| compound | space group | case | theory | remark | result |
|---|---|---|---|---|---|
| a-Ga-Zn-O (cation ratio Ga:Zn = 1:1) | - | Zn atom (neighbours O at 1.90, 2.05 and 2.09 Å; nearest metal Zn at 2.65 Å; 1.9 Å from the defect) at an O vacancy holding one H (charge 0; as H on metal; the missing O was bonded to 1 Ga and 3 Zn; nearest metals Zn at 1.8 Å, Ga at 1.9 Å, Zn at 1.9 Å, Zn at 2.0 Å and Zn at 3.7 Å) | LAK on r²SCAN geometries | a learned potential made the glass; it may ionize in a larger cell; this form is never the stable one in HSE06 | site-projected s spin magnetisation (PAW sphere) 0.084 electrons; on-site p spin magnetisation within the PAW radius 0.062 electrons; d spin density integrated over the atom's PAW sphere 0.005 electrons |
| a-Ga-Zn-O (cation ratio Ga:Zn = 1:2) | - | Zn atom (bonded to 4 O; 3.60 Å from the defect) at interstitial H (charge -1; as H on metal; nearest metals Ga at 1.7 Å, Zn at 1.7 Å, Ga at 2.6 Å, Zn at 2.9 Å and Zn at 3.3 Å) | DFT (r2SCAN) | not checked against measurements; a learned potential made the glass; usually not the lowest form at this charge; without the cell's charged background, about 0.2 eV higher per unit of positive charge; with the core hole its sign may differ | initial-state chemical shift of the Zn 1s binding energy from its mean in the defect-free film -0.02 eV; initial-state Zn 1s core-level shift (CLS) from the same atom's binding energy in the pristine structure 0.06 eV |
| a-In-Ga-O (cation ratio In:Ga = 1:2) | - | In atom (bonded to 6 O; 3.79 Å from the defect) at an O vacancy holding two H (charge +2; as one H on metal and a hydroxyl; the missing O was bonded to 3 Ga; nearest metals Ga at 2.0 Å, Ga at 2.1 Å, Ga at 2.3 Å, Ga at 2.8 Å and Ga at 3.1 Å) | HSE06 on r²SCAN geometries | such values missed their lab check, which had only other elements; a learned potential made the glass | ¹¹⁵In quadrupolar coupling constant C_Q -264 MHz |
| the reaction Ru(hfac)2(CO)2* → Ru(CF3C(O)CC(CF3)O)(hfac)(CO)2* + H* on Ru(0001) precovered with 0.6 hfac per nm² | - | 1.59 nm² cell, hfac: hexafluoroacetylacetonate | rev-vdW-DF2 | this method missed its lab check on clean surfaces' barriers; any barrier to entering the layer is left out | transition-state energy relative to the gas-phase reactant -2.39 eV |
| V_O + H near the interface of a-La2O3 on a-SiO2 | - | 6.1 Å into the amorphous La2O3 from interface 1 | DFT (r2SCAN) | one site in one model; the passivant doesn't stay bonded at the defect; includes a wider rearrangement of the stack; its depth differs with its charge; the same calculation in HSE06 missed its lab check | thermodynamic transition level ε(+3/+1) relative to the valence band maximum of amorphous La2O3 2.18 eV |
| gas-phase dissociative electron attachment e⁻ + PtCl2(PMe3) → PtCl2⁻ + PMe3 | - | - | r²SCAN-D4//ωB97X-D3(BJ) | not checked against measurements | thermochemical threshold Eth(0 K) -0.28 eV |
| pristine monoclinic HfO2(001) | - | Mo atom (bonded to 6 C) of intact adsorbed Mo(CO)6, coverage 0.95 per nm² | PBEsol ΔSCF on r²SCAN+rVV10 geometries | not checked against measurements; the surface is metastable, as it has a lower form; a bond of the surface opens; less sure for a transition metal in a compound | Mo 3d5/2 BE shift from Mo bonded to 6 C in gaseous hexacarbonylmolybdenum -1.49 eV |
| W(001)/o-Hf0.5Zr0.5O2/W(001) capacitor | - | O atom (bonded to 2 Zr at 2.13 to 2.31 Å and 2 Hf at 2.17 to 2.30 Å; 3.5 Å from the defect's centre; 4.1 Å into the orthorhombic Hf0.5Zr0.5O2 from the electrode's outer plane that the polarization points away from) at interstitial H (1.5 Å into the orthorhombic Hf0.5Zr0.5O2 from the electrode's outer plane that the polarization points away from) in a stack | r²SCAN ΔSCF | atoms' shifts narrowly missed their lab check; one small model of the interface; the shift's zero is unsure by a few tenths of an eV | O 1s CLS referenced to the mean line 3 to 5.5 Å from the electrode in the orthorhombic Hf0.5Zr0.5O2 without the defect -0.09 eV |
| otherwise H-terminated Si(110) | - | band of the Si-H stretch of SiH bonded to three Si (one mode per cell) at the reacting site after the step Ge2H6(g) → Ge2H5* + H* (at two bonded surface atoms (bare Si and bare Si)), 1.3 nm² cell | DFT (PBEsol) | not checked against measurements; the product may have lower forms; rough, from few k-points | in-plane infrared intensity Ix + Iy per cell 57 km/mol |
| α-cristobalite SiO2(101) with 4.9 single silanols per nm² | - | band of the O-H stretch of hydrogen-bonded OH bonded to Si (one mode per cell) at the reacting site after the step O-H* + Hf(NEt2)4 → O-Hf(NEt2)3* + HNEt2, 1.6 nm² cell | r²SCAN+rVV10 | the product may have lower forms | average length of the stretching bonds 1.021 Å; Cartesian spring constant between the bonded atoms along the internuclear axis 25.8 eV/Å²; H-bond length d(H···N) 1.70 Å |
| titanium aluminide (TiAl) | P4/mmm | He interstitial migration, in the slowest direction, within the (001) plane | r²SCAN + harmonic transition-state theory | not checked against measurements; run without spin, though r2SCAN would give the crystal moments; most of the impurity would be trapped at vacancies, so a measured diffusivity would be lower | log10 of the diffusion coefficient in m²/s at 100 °C -10.2; log10 of the diffusion coefficient in m²/s at 400 °C -8.6; log10 of the diffusion coefficient in m²/s at 800 °C -7.8; diffusion activation energy Q (from the slope of the Arrhenius plot at 400 °C) 0.28 eV; log₁₀ of the diffusivity prefactor in m²/s at 400 °C -6.5 |
| initially bare Pd(111), after adsorbing 15.3 F per nm² | - | 0.79 nm² cell | r²SCAN+rVV10 | a rebuilt layer, which a real surface needn't reach; its electronic state is in doubt; r2SCAN+rVV10's magnetism here may be an artefact; this method missed its lab check on level shifts | E_vac − EF 6.71 eV; shift in work function (ΔΦ) caused by the surface modification 1.45 eV |
| F-43m phase of InAs with Hg-for-In substitution at 6.25% of the In positions (doping level 1.1×10²¹ cm⁻³) | - | periodic array of neutral dopants, at the undoped r2SCAN+rVV10 lattice, no spin-orbit coupling | TASK on r²SCAN geometries | the same calculation in HSE06 missed its lab check | calculated shift in band-gap energy when the undoped host is given as many holes, balanced by a uniform negative background charge 0.024 eV; increase in the absorption threshold energy on adding the same number of holes to the undoped host in jellium 0.595 eV; hole optical mass in the jellium-doped pure host at equal carrier density 0.490 m_0; unscreened plasma energy Ep of the host crystal with the same hole density compensated by jellium instead of dopant ions 1.77 eV |
| BH3 adsorbed on Ir(111) precovered with 2.5 Me-amd per nm² | - | 1.61 nm² cell, Me-amd: N,N'-dimethylacetamidinate | RPBE//rev-vdW-DF2 | the same calculation in rev-vdW-DF2 missed its lab check on clean surfaces | E_ads (negative if bound) -2.03 eV |
| gas-phase ion-pair formation e⁻ + FeCpEt(CO)2 → FeEt(CO)2⁺ + Cp⁻ + e⁻ | - | - | ωB97M-V//ωB97X-D3(BJ) | not checked against measurements | thermochemical threshold Eth(0 K) 8.27 eV |
| the reaction Rh(C2H4)2(acac)* → Rh(CH3C(O)CHC(CH2)O)(C2H4)2* + H* on Rh(111) precovered with 1.3 acac per nm² | - | 1.57 nm² cell, acac: acetylacetonate | harmonic transition-state theory on rev-vdW-DF2 | this method missed its lab check on clean surfaces' barriers; may be too fast, as any rise to the separated fragments isn't counted | 200 °C forward rate constant, log10(k/s⁻¹) 8.3; 300 °C forward rate constant, log10(k/s⁻¹) 9.1; 400 °C forward rate constant, log10(k/s⁻¹) 9.7 |
| elementary step Ta(NH2)I5(ad) → TaI5(ad) + NH2(ad) on ε-TaN(10-11) terminated by N atoms | - | - | harmonic transition-state theory on optB88-vdW//rev-vdW-DF2 | the same calculation in rev-vdW-DF2 missed its lab check on barriers; the path may rise further; only an estimate, as no saddle converged; a reactant or product has no intact minimum | 200 °C forward rate constant, log10(k/s⁻¹) 9.9; 300 °C forward rate constant, log10(k/s⁻¹) 10.4; 400 °C forward rate constant, log10(k/s⁻¹) 10.6 |
| H_i point defect near the interface of a-Y2O3 on a-SiO2 | - | 5.6 Å into the amorphous Y2O3 from interface 2, bonded to 1 O + 1 Y at charge +1, bonded to 4 Y at charge -2 | TASK | one site in one model; a metastable level in HSE06; the H stays a proton, with its electrons on the stack's own atoms; the same calculation in HSE06 missed its lab check | thermodynamic transition level ε(+1/0) relative to the valence band maximum of amorphous Y2O3 3.39 eV |
| HCN on Si-terminated tetragonal WSi2(112) with 14.5 preadsorbed Si atoms/nm² | - | 1.24 nm² cell | rev-vdW-DF2 | this method missed its lab check on clean surfaces; an adsorbed state may be short-lived; the surface itself rearranges; the search may have missed a lower arrangement of the layer | adsorption energy difference from the bare surface (positive if weaker) -0.09 eV |
| hydroxylated monoclinic ZrO2(001) surface bearing 7.5 bridging OH/nm², after 3.7 OH/nm² were substituted by F | - | 1.07 nm² cell | HSE06//r²SCAN+rVV10 | - | energy of the highest occupied electronic state in the slab's upper half, with the vacuum level at zero -8.61 eV; conduction band minimum of the slab's upper half relative to vacuum -3.07 eV |
| anatase titanium dioxide | I41/amd | Ti-site Y (Y_Ti), net spin 2 μB at charge +1 and 1 μB at charge 0 | DFT (r2SCAN) | the same atoms are lower as another defect; from an extrapolated curve; such values missed their lab check | Franck–Condon relaxation energy in charge state +1 after a vertical transition from charge state 0 0.91 eV; Huang–Rhys factor in charge state +1, starting from the geometry of charge state 0 23 |
| bixbyite yttrium oxide | - | O–Ge defect pair (O_i–Ge_Y), in its lowest form at each charge | hybrid DFT (HSE06) | the supercell may bias an open shell's anisotropy; not checked against measurements | ΔE_form at ε_vol = -1.5% (hydrostatic), q = +2, EF at VBM -38 meV; ΔE_form at ε_vol = +1.5% (hydrostatic), q = +2, EF at VBM 29 meV; strain-induced change in formation energy of the defect in charge state +2 with the Fermi level at the valence band maximum, most favourable orientation, (001) biaxial strain of -2% -109 meV; strain-induced change in formation energy of the defect in charge state +2 with the Fermi level at the valence band maximum, most favourable orientation, (001) biaxial strain of +2% 88 meV; strain-induced shift in formation energy for the lowest-energy defect orientation, uniaxial stress along [110], -1% strain, q = +2, EF = E_VBM -31 meV; strain-induced shift in formation energy for the lowest-energy defect orientation, uniaxial stress along [110], +1% strain, q = +2, EF = E_VBM -24 meV |
| a-In-Zn-O (cation ratio In:Zn = 1:2) | - | O atom (bonded to 2 In and 2 Zn; 3.02 Å from the defect) at an O vacancy (charge +2; the missing O was bonded to 3 In and 1 Zn; nearest metals In at 2.2 Å, Zn at 2.2 Å, In at 2.5 Å, In at 2.5 Å and Zn at 3.2 Å) | DFT (r2SCAN) | not checked against measurements; a learned potential made the glass; includes a lasting rearrangement of the glass; without the cell's charged background, about 0.2 eV higher per unit of positive charge; with the core hole its sign may differ | initial-state chemical shift of the O 1s binding energy from its mean in the defect-free film -0.30 eV; initial-state O 1s core-level shift (CLS) from the same atom's binding energy in the pristine structure 0.27 eV |
| wurtzite aluminum nitride | P63mc | vacancy–Ge defect pair (V_N–Ge_Al), charge -1, spin 1/2, about Cs symmetry, nucleus: N with 4 Al at 1.89 to 1.98 Å, 1.98 Å from the atom with the most spin, mean of 2 alike | PBEsol on HSE06 geometries | this charge is never the stable one | ¹⁴N isotropic hyperfine coupling constant 17.2 MHz; dipolar hyperfine coupling T of ¹⁴N (A∥ = A_iso + 2T) 1.17 MHz; ¹⁴N quadrupole coupling constant e²qQ/h 0.47 MHz; net spin within the atom's Voronoi cell 0.032 electrons |
| Al3Os2 | I4/mmm | unsupported (110) film with a thickness of 0.88 nm, made, 4 atomic layers, 300 K, current along [1-1-1] | PBEsol + non-self-consistent spin-orbit coupling on rescaled r²SCAN geometries | not checked against measurements | ballistic conductance per unit width for a Fermi level shift of -0.2 eV 4.70 G₀/nm; ballistic conductance per unit width for a Fermi level shift of -0.1 eV 5.07 G₀/nm; ballistic conductance per unit width for a Fermi level shift of +0.1 eV 3.47 G₀/nm; ballistic conductance per unit width for a Fermi level shift of +0.2 eV 2.94 G₀/nm |
| clean bixbyite In2O3(111) surface | - | etch step Cl2(g) → Cl (on 1 In and 1 O) + Cl (on 2 In), with the surface's In-O parted (Cl2 breaking its Cl-Cl bond), 1.78 nm² cell | transition-state theory on RPBE//r²SCAN+rVV10 | not checked against measurements; a barrierless path may exist; a lower path may exist | decadic logarithm of the barrier-crossing frequency per vacant site in s⁻¹ from the gas at 1 Torr and 250 °C -1.6; decadic logarithm of the barrier-crossing frequency per vacant site in s⁻¹ from the gas at 1 Torr and 600 °C -0.1 |
| clean In-adatom InN(000-1)-(2×2) surface | - | reaction Ga(CH3)3(g) → Ga(CH3)2* + CH3* (dissociative adsorption; Ga(CH3)2 goes to the N rest atom and CH3 to the In adatom) at an adatom and the nearest rest atom (bare In and bare N), 1.30 nm² cell | RPBE//r²SCAN+rVV10 | r2SCAN+rVV10 missed its lab check on barriers | Ea from the adsorbed state 0.02 eV; transition-state energy relative to the separated reactants -0.59 eV; reverse barrier height Eb,rev 1.36 eV |
| MgO | Fm-3m | Hg on Mg's site, charge -1, spin 1/2, about Oh symmetry, nucleus: O with 5 Mg at 1.93 to 2.12 Å and 1 Hg at 2.36 Å, 2.36 Å from the atom with the most spin, mean of 6 alike | r²SCAN on HSE06 geometries | in a test radical the isotropic part was over 25% off the all-electron value | ¹⁷O Fermi contact term -107 MHz; axial component of the ¹⁷O hyperfine tensor, (A∥ − A_iso)/2 -12.2 MHz |
| Si(OH)F2-GeH3 + H2O2 reaction in water (Si–Ge bond oxidation, cluster model of SiGe) | - | 3 further explicit waters, etchant at 1 mol/L, multistep oxidation | ωB97M-V/SMD//B3LYP-D4 | this method missed its lab check; in ωB97M-V/SMD it lies below a neighboring minimum, so is no barrier from that side | relative Gibbs energy of TS1 (Si-O bond forming and H transfer, 25 °C, separated reactants taken as zero) 44.5 kJ/mol |
| cobalt monosilicide (CoSi) | P213 | Br interstitial defect (Br_i), under 1 bar of Br2, if no compound forms | PBEsol on rescaled r²SCAN geometries | not checked against measurements; the small cell strains the interstitial, raising its energy | log10 of the equilibrium concentration of dissolved Br in atoms per host atom at 100 °C -143.5; log10 of the equilibrium concentration of dissolved Br in atoms per host atom at 400 °C -81.7; log10 of the equilibrium concentration of dissolved Br in atoms per host atom at 800 °C -53.0 |
| an extra Ir atom in amorphous silicon oxycarbide with 9% C and no H | - | charge +2, mean over cells' lowest sites | DFT (r2SCAN) | this method missed its lab check; the glass is a bond-switching model | nearest-neighbor distance of Ir 1.84 Å |
| HfZrO4 | Pc | F on O's site next to F on O's site, polar orthorhombic phase, Hf and Zr in alternate (001) planes, charge +1, spin 1/2, on the O site with 1 Hf and 2 Zr at a mean 2.11 Å and the O site with 2 Hf and 1 Zr at a mean 2.11 Å, about C1 symmetry, nucleus: Zr with 7 O at 2.06 to 2.26 Å, 3.42 Å from the atom with the most spin | hybrid DFT (HSE06) | hardly checked against measurements for such a metal; this charge is never the stable one; the orbital term is left out, and may be large; the isotropic part lacks core polarization | axial hyperfine parameter b of ⁹¹Zr (defined by A∥ = a + 2b) 1.13 MHz |